First-principles data

| Crystal | Space group | Case | Functional | Remark | Result |
|---|---|---|---|---|---|
| SrPd2GeP | I4mm | neutral Ge vacancy (V(Ge)), 25-atom cell, μ_i = μ_i(pure element) | HSE06 | doubtful: it includes the strain energy of another functional's geometry | formation energy 0.99 eV |
| MgZr5ScSn | Amm2 | - | LDA | - | enthalpy of formation -0.20 eV atom⁻¹ |
| Zr5C4N | C2/m | C-site Si (Si(C)) (site 2 of 2), substitution level 1/12 | r2SCAN | - | N(E) within ~0.4 eV of E_F 0.183 states/eV per atom |
| Sr2CaNbO6 | P2_1/c | neutral Sr on the Ca site (Sr(Ca)), calculated in a cell of 40 atoms | r2SCAN+D3(BJ)-ATM | - | N(E) within ~0.4 eV of E_F 0.938 states/eV per atom |
| Sc2V2Ge2N | I4/mmm | neutral Sc vacancy (Vac(Sc)), 35-atom cell, μ_i = μ_i(pure element) | HSE06 | doubtful: it includes the strain energy of another functional's geometry | formation energy 3.09 eV |
| FeAs4 (110) | C2/m | t_film = 10.5 Å | r2SCAN | - | conduction band minimum below the vacuum level 4.91 eV |
| Sr4As2Te | I4_1/amd | - | LC-ωPBE | - | calculated largest eigenvalue gap in the neighborhood of the Fermi level 6.120 eV; calculated energy separation between the highest filled and lowest empty states 6.120 eV |
| Ca3SiN3 | R-3 | - | PBEsol | - | hole effective mass (harmonic mean over directions) 1.035 m0; arithmetic mean of the Voigt and Reuss shear moduli 59.43 GPa; VRH-averaged elastic modulus E 146.2 GPa; stiffness matrix element C11 179.2 GPa; stiffness matrix element C12 50.73 GPa; stiffness matrix element C13 53.87 GPa |
| AgAl3 | P4/nmm | (100) surface, 7.2 Å film | PET-MAD-S 1.6 (machine-learned potential) | - | surface energy σ 1.11 J m⁻² |
| K6Fe2O5 | Cm | - | LDA+U | - | maximum atom-resolved spin moment 3.655 Bohr magnetons |
| MgScPt (001) | Pnma | t_film = 16.5 Å | v2-sregTM | - | N(E) within ~0.2 eV of E_F 0.635 states/eV per atom |
| CrPO5 | P4/n | sheet, 2 layers | rVV10 | - | conduction band minimum below the vacuum level 5.97 eV |
| YB2C2 (101) | I4/mcm | t_film = 12.7 Å | PBEsol | - | surface energy σ 1.85 J m⁻² |
| RaBe2P2 (100) | I4/mmm | t_film = 11.3 Å | BEEF-vdW | - | ionization energy 4.13 eV |
| SnGe4Si9 | R3m | - | HSE06 | - | N(E) within ~0.4 eV of E_F 0.044 states/eV per atom |
| Y3PtAu2In3 | P31m | neutral Y-on-In antisite, 27-atom cell, from the pure elements | r2SCAN+D3(BJ)-ATM | - | formation energy 0.51 eV |
| CrWMn2Rh12 | I4/mmm | - | PET-OMat-S (machine-learned potential) | - | aggregate shear-wave velocity V_S 3.357 km s⁻¹; Debye characteristic temperature from elastic data 461.9 K |
| Sc3Cu4Si2 | P-62m | - | MACE-MPA-0 (machine-learned potential) | without LO-TO splitting | highest optical phonon frequency at Γ 287 cm^-1 |
| Zr5C2N3 | I4/mmm | - | PBEsol | - | bulk modulus B 256 GPa |
| B19 MoRh | Pmma | (001) surface, 4.8 Å film | r2SCAN | - | mean NN distance 2.638 Å; height difference between the highest and lowest nuclei in the film 2.909 Å; shortest interatomic distance d_min 2.638 Å |
| Pt4Au | C2/m | - | PBEsol | - | volume 15.4 Å³ per atom |
| MgTaRuCo | F-43m | Co-site Ni (Ni(Co)), substitution level 1/8 | HISS | - | N(E) within ~0.4 eV of E_F 0.185 states/eV per atom |
| ordered AlP0.5As0.5 | C2 | - | PBEsol | - | calculated largest eigenvalue gap in the neighborhood of the Fermi level 1.271 eV; calculated energy separation between the highest filled and lowest empty states 1.271 eV |
| Ag5Cu4 | R3 | Ag-site Au (Au(Ag)) (site 1 of 3), 20% Au-doped | PBEsol | - | N(E) within ~0.4 eV of E_F 0.285 states/eV per atom |